Computed values

## Li2Ni3F12 in Cmm2
r2SCAN results
crystal density: 3.92 g cm⁻³
energy above the convex hull of competing phases: 39 meV/atom
cohesive energy Ec: 3.80 eV atom⁻¹